Computed values

crystal & space group & system & method & remark & result & experiment \\
\hline
BeHgZnTe₃ & No. 8 & - & DFT-r2SCAN & - & calculated min. direct gap 1.347 eV & - \\
aluminium phosphate & #186 & -2.4% equibiaxial strain in (0001) & DFT-PBE & - & strain component in the direction normal to (0001) 2.061 % & - \\
Ge$_3$IrNd & #107 & - & PET-OMat-S (machine-learned potential) & - & bulk modulus B 98 GPa & - \\
CdSnO2 & P21/m & at 8 GPa & DFT-r2SCAN & - & calculated E$_g$ 0.21 eV & - \\
InN$_4$Sc$_3$ & #187 & - & PBE+D3(BJ)-ATM & - & m$_h$* (harmonic average over directions) 0.287 m_0 & - \\
yttrium orthoaluminate & #155 & uniaxial strain ∥ [0001]: -1% & HSE06@PBE & - & calculated E$_g$ 5.97 eV & - \\
wurtzite GaP & P63mc & +1.5% uniaxial strain along [1-100] & GFN1-xTB (tight binding) & - & strain-induced change in total energy 1.621 meV atom⁻¹; uniaxial stress (tension positive) 1.553 GPa & - \\
copper cobaltite spinel & - & +1.6% equibiaxial strain in (001) & DFT-PBE & - & maximum site-projected spin moment 0.270 μB; strain-induced change in total energy 2.270 meV atom⁻¹; average of the two in-plane principal stresses (tension taken as positive) 2.635 GPa & - \\
germanium monosulfide & #160 & under uniaxial strain of +2% in the [0001] direction, other dimensions fixed & MACE-MPA-0 (machine-learned potential) & - & strain-induced change in total energy 1.091 meV atom⁻¹; uniaxial stress (tension positive) 0.841 GPa & - \\
SLAO & #107 & - & DFT-r2SCAN & - & atomic volume 12.7 Å³/atom & - \\
Al$_2$GaInN$_4$ & #111 & +1% equibiaxial strain in (001) & r2SCAN+D3(BJ) & - & atomic volume 11.9 Å³/atom & - \\
GeN$_8$Si$_2$Sn$_3$ & #6 & under 6 GPa & DFT-PBEsol & - & average electron effective mass 0.27 m_0 & - \\
Mg3P2 & P-3m1 & - & DFT-PBEsol & - & calculated E$_g$ 1.11 eV & Mg3P2 (Ia-3): band gap = 1.6 eV (approximate value) \\
NbO$_4$V & #65 & uniaxial strain ∥ [100]: -1% & DFT-PBEsol & - & net magnetization 0.30 μB per atom & - \\
NaI & Fm-3m & +2.4% biaxial strain in the (001) plane, other dimensions held & DFT-PBEsol & - & static dielectric constant κ 8.5 & unstrained NaI (Fm-3m): static permittivity = 7.3 (single crystal, 293 K, at 1 kHz) \\
BiMg$_3$Sb & #156 & -0.8% equibiaxial strain in (0001) & DFT-PBEsol & - & atomic volume 26.3 Å³/atom & - \\
CoAl3 & P4/mmm & +2.4% biaxial strain in the (001) plane & DFT-PBEsol & without LO-TO splitting & top zone-centre optical mode 312 1/cm & - \\
FPtSb & #156 & under 2 GPa & optB88-vdW & - & calculated E$_g$ 0.00 eV & - \\
HfTi3O8 & Pm & -1% biaxial strain in the (001) plane & DFT-PBE & - & average electron effective mass 1.91 m_0 & - \\
iron(II) telluride & #216 & - & SevenNet-0 (machine-learned potential) & not the ground state & energy difference ΔE with respect to the P63/mmc phase 249.0 meV atom⁻¹ & - \\
CuSc & #221 & cell parameters taken from ScAg & DFT-r2SCAN & - & bulk modulus B 44 GPa & - \\
STe$_2$Zn$_3$ & #156 & - & Stillinger-Weber (force field) & - & C$_{44}$ 25.58 GPa; VRH Poisson's ratio 0.329; longitudinal wave speed c$_L$ in a polycrystal 4.890 km/s; v$_t$ (polycrystal) 2.468 km/s; Debye temperature (elastic) 279.9 K & - \\
ReTiSe₄ & P6̄m2 & at 1.5 GPa & rev-vdW-DF2 & - & calculated E$_g$ 0.00 eV & - \\
AuAgSn3 & C2 & - & WC & - & E$_{form}$ -0.01 eV atom⁻¹ & - \\